Simulation summary

| Compound | Symmetry | System | Functional | Total spin magnetic moment of the cell [μ_B] | Largest atomic spin magnetic moment [μ_B] |
|---|---|---|---|---|---|
| orthorhombic GaMg2N4Sb | #31 | Hg atom occupying a Ga lattice site, substituted fraction x = 1/4 | DFT-r2SCAN | 1 | 0.457 |